Within MACE-MPA-0 (machine-learned potential), Al₂CuIr₂MnZr₂ [Fmm2] (+2.25% biaxial strain in the (100) plane) is found to have a volume of 15.9 Å³ per atom.
Within DFT-PBEsol, Cd3Hg2ZnTe6 [Cm] (-3% biaxial strain in the (001) plane) is found to have an energy relative to the unstrained cell of 13.75 meV/atom and a mean in-plane stress, positive in tension of -2.145 GPa.
Within DFT-r2SCAN, TaCrW [P-4m2] is found to have a volume of 15.5 Å³ per atom.
ordered Sn₀.₈Ge₀.₂S₀.₈Se₀.₂ [R3m] was studied in PET-OMat-S (machine-learned potential), where its bulk modulus equals 36 GPa.
Within EAM (force field), Ni₄Pd₃Pt [I4/mmm] (+3% biaxial strain in the (001) plane, other dimensions held) is found to have an energy relative to the unstrained cell of 23.73 meV/atom and a mean in-plane stress, positive in tension of 9.092 GPa.
Within PET-OMat-S (machine-learned potential), Fe₄CrV [F4̄3m] is found to have a bulk modulus of 139 GPa.
Within AM05, Fe₆MgAs₄ [P6̄m2] (remark: doubtful: it includes the strain energy of another functional's geometry) is found to have a formation energy of -0.15 eV per atom.
Ni₃CaO₄ [Pm3̄n] was studied in DFT-r2SCAN, where its formation energy equals -1.65 eV per atom.
ScAgV2O7 [C2] (-2.4% uniaxial strain along [100], other dimensions held) was studied in mBJ, where its calculated smallest direct gap equals 2.081 eV.
Within HSE06+D3(BJ), C₂₆H₈Cl₂F₁₄N₂O₄ [P1̄] is found to have a calculated band gap of 2.49 eV.
Al₄IrNiLu₂ [Amm2] (+3% biaxial strain in the (010) plane, other dimensions held) was studied in MACE-MPA-0 (machine-learned potential), where its energy relative to the unstrained cell equals 19.90 meV/atom and its mean in-plane stress, positive in tension equals 5.643 GPa.
CuAl2-type FeGe₂ (+2% uniaxial strain along [100]) was studied in DFT-PBEsol, where its volume equals 14.0 Å³ per atom.
ordered Mg₀.₅Cd₀.₅Te₀.₂₅Se₀.₇₅ [Pm] was studied in WC (remark: doubtful: it includes the strain energy of another functional's geometry), where its formation energy equals -0.79 eV per atom.
Within DFT-PBEsol, Cd₆BeS₇ [R3] is found to have an elastic constant C13 of 45.67 GPa, an elastic constant C33 of 108.7 GPa, an elastic constant C44 of 18.69 GPa, a Poisson's ratio (Hill average) of 0.353, a longitudinal speed of sound in a polycrystal of 4.464 km/s and a transverse speed of sound in a polycrystal of 2.129 km/s.
In4NPBi2 [P3m1] (at 4 GPa) was studied in DFT-HSE06, where its calculated band gap equals 0.00 eV.
Within DFT-r2SCAN, Na2PtS2 [Immm] (-1.6% uniaxial strain along [010]) (remark: doubtful) is found to have an electron effective mass of 0.42 electron masses.